When the reaction Ru(EtCp)2 → Ru(EtCp)* + EtCp* (Ru(EtCp)2 = bis(ethylcyclopentadienyl)ruthenium) on Ru(0001), with a full layer of H in fcc hollows (1.01 nm² cell, gas at 10 Pa) is calculated with transition-state theory on r²SCAN+rVV10 (remark: this method missed its lab check on sticking probabilities; another reaction may be faster; crowded by its periodic images; the product can fall back, so it assumes a further step that takes 1 s; the saddle may be that of another motion; with estimated vibrations), the log10 of the net rate per site in s⁻¹, ignoring competing reactions (150 °C) is -14.1, the log10 of the net rate per site in s⁻¹, ignoring competing reactions (250 °C) is -13.4, the log10 of the net rate per site in s⁻¹, ignoring competing reactions (350 °C) is -13.6 and the log10 of the net rate per site in s⁻¹, ignoring competing reactions (450 °C) is -13.6.
We ran transition-state theory on HSE06-D3(BJ)//r²SCAN+rVV10 on the reaction C5HF6O2* + H* → Hhfac at a full inhibitor layer of hexafluoroacetylacetone (enol) (bound by Hhfac + NH2* → C5HO2F6* + NH3; 1.7 per nm²) on amorphous Si$_3$N$_4$ film surface with NH$_2$ and NH site densities of 4.3 and 4.3 nm⁻², respectively (cell footprint 1.16 nm²) (remark: r2SCAN+rVV10 missed its lab check on layers' densities and losses; its edge-sharing tetrahedra may be unusually reactive; one patch of a glass that a learned potential made; the slab has a lower form) and found that its log10 of the net rate per site in s⁻¹, ignoring competing reactions (150 °C) is -32.1, its log10 of the net rate per site in s⁻¹, ignoring competing reactions (250 °C) is -23.4, its log10 of the net rate per site in s⁻¹, ignoring competing reactions (350 °C) is -17.5 and its log10 of the net rate per site in s⁻¹, ignoring competing reactions (450 °C) is -13.3.
When the reaction [C11H19O2]* + Ru(tmm)(CO)3 → [C11H19O2]Ru(tmm)(CO)2* + CO (Ru(tmm)(CO)3 = tricarbonyl(trimethylenemethane)ruthenium) at a full inhibitor layer of 2,2,6,6-tetramethyl-3,5-heptanedione (enol) (bound by Hthd + OH* → C11H19O2* + H2O; 1.4 per nm²), less one molecule per cell, on a-SiO$_2$ with a surface OH coverage of 4.1 per nm² (supercell area 1.45 nm², p$_{gas}$ = 10 Pa) is calculated with transition-state theory on rev-vdW-DF2//r²SCAN+rVV10 (remark: not checked against measurements; from a constrained structure, not a true saddle; one patch of a glass that a learned potential made; the final products' energy is unknown; the slab has a lower form; with estimated vibrations), the log10 of the net rate per site in s⁻¹, ignoring competing reactions (150 °C) is -44.1, the log10 of the net rate per site in s⁻¹, ignoring competing reactions (250 °C) is -36.0 and the log10 of the net rate per site in s⁻¹, ignoring competing reactions (350 °C) is -30.4.
We ran transition-state theory on optB88-vdW//r²SCAN+rVV10 on the reaction Hf(NMe2)4 → Hf(NMe2)3* + NMe2* (Hf(NMe2)4 = tetrakis(dimethylamido)hafnium) at a full inhibitor layer of 1-hexyne (bound by BuCCH → C6H9* + ½ H2; 5.4 per nm²), less one molecule per cell, on bare W(110) (1.48 nm² cell, gas at 10 Pa) (remark: not checked against measurements; from a constrained structure, not a true saddle; the final products' energy is unknown; with estimated vibrations) and found that its log10 of the net rate per site in s⁻¹, ignoring competing reactions (150 °C) is -54.1, its log10 of the net rate per site in s⁻¹, ignoring competing reactions (250 °C) is -45.1 and its log10 of the net rate per site in s⁻¹, ignoring competing reactions (350 °C) is -39.0.
When the reaction [C5H9O2]* + MoCl5 → Cl* + [C5H9O2]MoCl4* at a full inhibitor layer of pivalic acid (bound by tBuCOOH + OH* → C5H9O2* + H2O; 3.6 per nm²) on a-Al$_2$O$_3$ with a surface OH coverage of 7.2 per nm² (supercell area 1.11 nm², p$_{gas}$ = 10 Pa) is calculated with transition-state theory on rev-vdW-DF2//r²SCAN+rVV10 (remark: not checked against measurements; from a constrained structure, not a true saddle; one patch of a glass that a learned potential made; the final products' energy is unknown; the slab has a lower form; with estimated vibrations), the log10 of the net rate per site in s⁻¹, ignoring competing reactions (250 °C) is -35.0, the log10 of the net rate per site in s⁻¹, ignoring competing reactions (400 °C) is -27.7 and the log10 of the net rate per site in s⁻¹, ignoring competing reactions (550 °C) is -23.1.
We ran transition-state theory on optB88-vdW//r²SCAN+rVV10 on the reaction [C6H13S]* + MoCl5 → Cl* + [C6H13S]MoCl4 at a full inhibitor layer of hexanethiol (bound by HexSH → C6H13S* + ½ H2; 5.6 per nm²), less one molecule per cell, on bare TiN(100) surface (supercell area 1.78 nm², p$_{gas}$ = 10 Pa) (remark: not checked against measurements; from a constrained structure, not a true saddle; the adsorbed precursor is ionized, so this holds only at about one per cell; the products lie above the transition state; with estimated vibrations) and found that its log10 of the net rate per site in s⁻¹, ignoring competing reactions (250 °C) is 1.0, its log10 of the net rate per site in s⁻¹, ignoring competing reactions (400 °C) is 0.4 and its log10 of the net rate per site in s⁻¹, ignoring competing reactions (550 °C) is 0.0.
When the reaction O-H* + Ru(tmm)(CO)3 → O-Ru(CO)3(tmm·H)* (Ru(tmm)(CO)3 = tricarbonyl(trimethylenemethane)ruthenium) at a full inhibitor layer of bis(dimethylamino)dimethylsilane (bound by SiMe2(NMe2)2 + H* → SiC4H12N* + C2H7N; 2.0 per nm²) on a-TiO$_2$ with a surface OH coverage of 4.1 per nm² (supercell area 1.46 nm², p$_{gas}$ = 10 Pa) is calculated with transition-state theory on r²SCAN+rVV10 (remark: not checked against measurements; an unconfirmed saddle; one patch of a glass that a learned potential made; the product can fall back, so it assumes a further step that takes 1 s; with estimated vibrations), the log10 of the net rate per site in s⁻¹, ignoring competing reactions (150 °C) is -11.9, the log10 of the net rate per site in s⁻¹, ignoring competing reactions (250 °C) is -12.0 and the log10 of the net rate per site in s⁻¹, ignoring competing reactions (350 °C) is -12.3.
When the reaction HfCl4 → HfCl3* + Cl* at a full inhibitor layer of (dimethylamino)dimethyl(octyl)silane (bound by SiMe2(nOct)(NMe2) → SiC12H28N* + ½ H2; 1.3 per nm²) on clean copper (111) surface (supercell area 1.48 nm², p$_{gas}$ = 10 Pa) is calculated with transition-state theory on rev-vdW-DF2//r²SCAN+rVV10 (remark: not checked against measurements; from a constrained structure, not a true saddle; the inhibitors move aside, over an unknown barrier; the product can fall back, so it assumes a further step that takes 1 s; the top may be a constrained point on the way into the layer; with estimated vibrations), the log10 of the net rate per site in s⁻¹, ignoring competing reactions (150 °C) is -7.7, the log10 of the net rate per site in s⁻¹, ignoring competing reactions (250 °C) is -8.5 and the log10 of the net rate per site in s⁻¹, ignoring competing reactions (350 °C) is -9.1.
When the reaction O-H* + HfCp(NMe2)3 → O-Hf(C5H5)(NMe2)2* + HNMe2 (HfCp(NMe2)3 = (cyclopentadienyl)tris(dimethylamido)hafnium) at a full inhibitor layer of butyl(dimethylamino)dimethylsilane (bound by SiMe2(nBu)(NMe2) + H* → SiC6H15* + C2H7N; 2.5 per nm²) on a-HfO$_2$ with a surface OH coverage of 6.7 per nm² (supercell area 1.19 nm², p$_{gas}$ = 10 Pa) is calculated with transition-state theory on HSE06-D3(BJ)//r²SCAN+rVV10 (remark: not checked against measurements; from a constrained structure, not a true saddle; one patch of a glass that a learned potential made; the final products' energy is unknown; with estimated vibrations), the log10 of the net rate per site in s⁻¹, ignoring competing reactions (150 °C) is -76.1, the log10 of the net rate per site in s⁻¹, ignoring competing reactions (250 °C) is -62.9 and the log10 of the net rate per site in s⁻¹, ignoring competing reactions (350 °C) is -54.0.
When the reaction O-[C5H13O2Si]* + Hf(NMe2)4 → O-Hf(NMe2)3* + [C5H13O2Si]NMe2 (Hf(NMe2)4 = tetrakis(dimethylamido)hafnium) at a full inhibitor layer of trimethoxy(propyl)silane (bound by Si(nPr)(OMe)3 + H* → SiC5H13O2* + CH4O; 1.6 per nm²), less one molecule per cell, on a-Ta$_2$O$_5$ with a surface OH coverage of 4.7 per nm² (supercell area 1.27 nm², p$_{gas}$ = 10 Pa) is calculated with transition-state theory on rev-vdW-DF2//r²SCAN+rVV10 (remark: not checked against measurements; from a constrained structure, not a true saddle; one patch of a glass that a learned potential made; other bonds change too; the slab has a lower form; with estimated vibrations), the log10 of the net rate per site in s⁻¹, ignoring competing reactions (150 °C) is -19.0, the log10 of the net rate per site in s⁻¹, ignoring competing reactions (250 °C) is -16.6 and the log10 of the net rate per site in s⁻¹, ignoring competing reactions (350 °C) is -15.1.
We ran transition-state theory on rev-vdW-DF2//r²SCAN+rVV10 on the reaction RuCpEt(CO)2 → C9H9O2Ru* + H* (by C-H scission; RuCpEt(CO)2 = dicarbonyl(cyclopentadienyl)(ethyl)ruthenium) on bare Mo(110) (1.12 nm² cell, gas at 10 Pa) (remark: this method missed its lab check on sticking probabilities; with estimated vibrations) and found that its log10 of the net rate per site in s⁻¹, ignoring competing reactions (150 °C) is 4.2, its log10 of the net rate per site in s⁻¹, ignoring competing reactions (250 °C) is 4.2, its log10 of the net rate per site in s⁻¹, ignoring competing reactions (350 °C) is 4.1 and its log10 of the net rate per site in s⁻¹, ignoring competing reactions (450 °C) is 4.1.
We ran transition-state theory on r²SCAN+rVV10 on the reaction SiH3Cl → SiH3* + Cl* on Ge(100)-p(2×2) (bare surface, buckled dimers) (supercell area 1.28 nm², p$_{gas}$ = 10 Pa) (remark: this method missed its lab check on sticking probabilities; a by-product's leaving isn't counted; a lower path may exist; the product can fall back, so it assumes a further step that takes 1 s) and found that its log10 of the net rate per site in s⁻¹, ignoring competing reactions (150 °C) is 1.8, its log10 of the net rate per site in s⁻¹, ignoring competing reactions (250 °C) is 1.2, its log10 of the net rate per site in s⁻¹, ignoring competing reactions (350 °C) is -0.6 and its log10 of the net rate per site in s⁻¹, ignoring competing reactions (450 °C) is -2.0.